V_O with added H near the a-Al2O3/a-InGaZnO4 interface, within non-crystalline Al2O3, 1.4 Å from interface no. 2 by HSE06 (remark: one site in one model; the passivant doesn't stay bonded at the defect; its depth differs with its charge) → total spin magnetic moment (q = +3) 0.00 μ_B, shortest bond length of the H atom, to O, charge state +3 1.059 Å, IAO-based partial atomic charge on H at total charge +3 0.37 e
anatase TiO2 (No. 141), F_i by r2SCAN (remark: this charge state isn't settled) → F–Ti nearest-neighbour bond length for charge +3 2.07 Å
neutral Sc atom interacting with a neutral Cu atom in vacuum, lowest-energy spin-unrestricted solution found by scalar-relativistic r2SCAN → ⟨S**2⟩ at r = 1.1 Å 2.03, ⟨S**2⟩ at r = 1.2 Å 2.07, ⟨S**2⟩ at r = 1.3 Å 2.10, ⟨S**2⟩ at r = 1.4 Å 2.10, ⟨S**2⟩ at r = 1.5 Å 2.08, ⟨S**2⟩ at r = 1.6 Å 2.06
a-InGaZnO4 at a low density of 5.24 g/cm³, O atom (bonded to 2 In and 2 Zn; 3.67 Å from the defect) (the higher in coupling of 2 such) at interstitial H (charge +1; as a hydroxyl; nearest metals Zn at 2.5 Å, Zn at 2.5 Å, In at 2.8 Å, In at 2.8 Å and Ga at 2.9 Å) by LAK on r2SCAN geometries (remark: such values missed their lab check; a learned potential made the glass; includes a lasting rearrangement of the glass) → ¹⁷O C_Q 2.66 MHz
amorphous SiO2 with 4.1×10¹⁴ OH/cm², (cyclopentadienyl)tris(dimethylamido)hafnium adsorbed on a full inhibitor layer of butyltrihydroxysilane (bound by Si(nBu)(OH)3 + H* → SiC4H11O2* + H2O; 2.8 per nm²), 1.45 nm² supercell, gas pressure 10 Pa by transition-state theory on r2SCAN+rVV10 (remark: not checked against measurements; one patch of a glass that a learned potential made; the slab has a lower form; with estimated vibrations) → base-10 logarithm of the equilibrium fractional coverage of the intact adsorbate at 250 °C, without reactions -6.5
θ-TaN (No. 187), (10-10) single crystal, in-plane transport perpendicular to [0001], fully diffuse surface scattering (p = 0) by r2SCAN + a Boltzmann size-effect model (remark: not checked against measurements; its bulk resistivity comes from a calculation that missed its lab check) → square-wire resistivity at 295 K and 5 nm linewidth 377 uOhm cm, square-wire resistivity at 295 K and 10 nm linewidth 211 uOhm cm, square-wire resistivity at 295 K and 20 nm linewidth 124 uOhm cm
the aqueous cleavage of the Si-O bond of Si(OH)3-OGa(OH)2(H2O) (a cluster model of a silicate of Ga) by HF2⁻, 3 further explicit waters, etchant at 1 mol/L, associative path by ωB97M-V/SMD//B3LYP-D4 (remark: this method missed its lab check; in ωB97M-V/SMD it lies below a neighboring minimum, so is no barrier from that side; includes the metal's uptake of water; the metal may hold too few waters; forms with a further bridge, which can be much lower, were left out) → relative Gibbs energy of TS1 (Si-F formation, 25 °C, separated reactants taken as zero) 22.3 kJ mol⁻¹
Gd-substituted wurtzite AlN (33.3% cation-site substitution), (0001) film, biaxial strain ε = +2%, one quasi-random cation arrangement in an Al32Gd16N48 cell by LDA (remark: the same calculation in r2SCAN+rVV10 missed its lab check) → ion-clamped dielectric constant perpendicular to c 5.91, ε∞ parallel to c 5.97
bare Ru(0001) surface, F atom (bonded to W, and to Ru of the surface; F-W 1.99 Å, F-surface Ru 2.25 Å; one of 3 alike) of intact adsorbed WF6, at a coverage of 0.99/nm² by RPBE ΔSCF on r2SCAN+rVV10 geometries (remark: its lab check passed, but had no case like this) → fluorine 1s electron binding energy below the Fermi level after calibration against a single experimental peak 684.05 eV
gas-phase dissociative ionization e⁻ + EtSH → CH3CH2S + H⁺ + 2 e⁻, parent molecule: ethanethiol by PBE0-D3(BJ)//ωB97X-D3(BJ) (remark: not checked against measurements) → thermodynamic threshold energy at 0 K 17.19 eV
VSi2 (No. 180), C_Si by RPBE + defect scattering theory (remark: not checked against measurements; only the initial slope, as a whole at.% may add far less) → average residual resistivity per at.% over crystal directions, dilute limit 14.0 μΩ cm per at.%
bare Cu(111), reaction HfCp(NMe2)3 → Hf(C5H5)(NMe2)2* + NMe2* (HfCp(NMe2)3 = (cyclopentadienyl)tris(dimethylamido)hafnium) at a full inhibitor layer of diethyl sulfide (bound by Et2S → C4H9S* + ½ H2; 2.7 per nm²), 1.48 nm² cell, gas at 10 Pa by transition-state theory on rev-vdW-DF2//r2SCAN+rVV10 (remark: not checked against measurements; the inhibitors move aside, over an unknown barrier; with estimated vibrations) → common logarithm of the forward reaction rate coefficient (per second, from the adsorbed state) at 250 °C -15.2
neutral aqueous hydrolysis of Ge(OH)3-Cl at the Ge–Cl bond, model with 3 extra explicit waters, reacting associatively in pure water by ωB97M-V/SMD//B3LYP-D4 (remark: this method missed its lab check; the change with temperature is unreliable) → activation free energy at 80 °C (largest rise from the reactants or any earlier minimum) 38.8 kJ mol⁻¹, per-bond log10 TST rate (rate in s⁻¹) in water alone at T = 80 °C 7.1, activation free energy at 160 °C (largest rise from the reactants or any earlier minimum) 54.4 kJ mol⁻¹, per-bond log10 TST rate (rate in s⁻¹) in water alone at T = 160 °C 6.4
[Ti(NO2)(OH)3(H2O)]⁰(aq), distorted octahedral, singlet, ligand bound by 2 O; ligand, in any protonation state: nitrite by B3LYP-D4/C-PCM with no outer waters → minimum Ti–O_ligand bond length 2.232 Å, longest bond length from Ti to the ligand's O 2.310 Å, shortest Ti–O(hydroxide) distance 1.802 Å, maximum Ti–OH bond distance 1.822 Å, Ti–O distance to the aqua ligand 2.200 Å
otherwise hydrogen-terminated Si(111) surface, reaction SiH2Cl2(g) → SiHCl2* + H* (dissociative adsorption) at two neighbouring top atoms (bare Si and bare Si), 1.15 nm² slab cell by r2SCAN+rVV10 → ΔE_ZPE of the intrinsic activation barrier (adsorbed state → TS) -0.06 eV, ZPE contribution to the saddle-point energy relative to the separated reactants -0.06 eV, zero-point vibrational energy (ZPVE) correction to the adsorption energy of the reactant before it reacts 0.00 eV, ZPE(product) − ZPE(separated reactants) 0.02 eV
W(110)–monoclinic HfO2(010)–W(110) junction with O added at an areal density of 5.6 nm⁻², O atom (bonded to 3 W at 2.21 to 2.40 Å and 2 Hf at 2.29 to 2.36 Å; 1.5 Å into the monoclinic HfO2(010) from the electrode's outer plane) in a stack by r2SCAN ΔSCF (remark: atoms' shifts narrowly missed their lab check; one small model of the interface; the oxide's binding energies are probably too high) → O 1s CEBE (zero at EF, scale calibrated to one measured line) 531.22 eV
m-HfO2, Li_Hf, M_tot = 3 μ_B at q = +2, M_tot = 2 μ_B at q = +1 by DD-r2SCAN (remark: the same atoms are lower as another defect; the spin is unsure; the host also self-traps holes; such values missed their lab check) → vertical hole photoionization energy of the defect in charge state +2 2.09 eV
an adlayer of C6H6 on N/Ti-terminated TiN(100), 1.34 nm² cell by rev-vdW-DF2 → surface work function at 3.0 adsorbates/nm² 2.78 eV, adsorbate Bader charge, averaged over the adlayer, at 3.0 adsorbates/nm² -0.06 e, surface work function at 4.5 adsorbates/nm² 2.67 eV, adsorbate Bader charge, averaged over the adlayer, at 4.5 adsorbates/nm² -0.03 e
SiF4 on clean α-Al2O3(0001), molecular adsorption, coverage 0.73 nm⁻² by rev-vdW-DF2//r2SCAN+rVV10 (remark: not checked against measurements; partly dissociated, with a bond stretched by over 18%; a bond of the surface opens) → ΔE_ads (negative means binding) -2.01 eV
cubic GaAs, O_As–B_Ga center, in the q = +1 charge state by r2SCAN → QTAIM charge of a single Ga atom 2.3 Å away from the defect centre 0.92 e, ⟨q_Bader⟩ over 2 As atoms at 2.9 Å from the defect centre -0.55 e, QTAIM charge of a single As atom 3.4 Å away from the defect centre -0.59 e, ⟨q_Bader⟩ over 2 Ga atoms at 3.6 Å from the defect centre 0.64 e, ⟨q_Bader⟩ over 2 As atoms at 3.7 Å from the defect centre -0.66 e, ⟨q_Bader⟩ over 2 Ga atoms at 3.9 Å from the defect centre 0.65 e
surface reaction CH3(a) → CH2(a) + H(a) on Mo(110) with CH3 preadsorbed at 5.3 nm⁻², simulation cell of 1.12 nm² in the surface plane by rev-vdW-DF2 → TS C···H distance (bond cleavage) 1.63 Å, ν_imag of the transition state (magnitude, slab frozen) 932 cm⁻¹, q_ads(TS), net Bader charge -0.82 e, zero-point energy correction to the forward activation energy -0.13 eV
Zr2Si (I4/mcm), interstitial Si by RPBE + transition-state theory with r2SCAN vibrations (remark: the same calculation in r2SCAN missed its lab check on diffusion in compounds; a lower path may exist) → log10 of the defect diffusivity in the basal plane in cm²/s at 300 °C -13.8
the aqueous cleavage of the Si-H bond of Si(OSiH3)(SiH3)(OH)-H (a cluster model of silicon with oxygen) by HF, 3 further explicit waters, etchant at 1 mol/L, associative path by PBE0-D3(BJ)/SMD//B3LYP-D4 (remark: this method missed its lab check) → G_rel of the reactant complex (RC) at 25 °C, with the infinitely separated reactants set to zero 15.6 kJ mol⁻¹, free energy of TS1 with respect to the isolated reactants at 25 °C (Si–F formation with 3 H transfers) 56.7 kJ mol⁻¹, ΔGIM relative to the sum of the isolated reactants (adduct intermediate, T = 25 °C) 24.0 kJ mol⁻¹, G(TS2) − G(separated reactants) for Si–H cleavage with 3 H transfers at 25 °C 65.5 kJ mol⁻¹, Gibbs free energy change from the separated reactants to the product complex at 25 °C -78.4 kJ mol⁻¹
hydroxylated wurtzite ZnO(0001) (5.6 bridging OH/nm²), surface Zn atom (bonded to 4 O; 1.2 Å below the adsorbate-free surface's top heavy atom; one of 3 alike) beside the adsorbed product of the step O-H* + WF6 → O-WF5* + HF, at a coverage of 0.92/nm² by r2SCAN ΔSCF on r2SCAN+rVV10 geometries (remark: its lab check passed, but had no case like this; the slab has an unscreened polarization field; the slab's own field lowers the top's lines by roughly 0.2 eV against the substrate's; its calibration, in a metal, may not carry over; the product may have lower forms) → Zn 2p3/2 core-level binding energy (CLBE, from the surface's pre-adsorption vacuum level, aligned to one measured peak) 1024.62 eV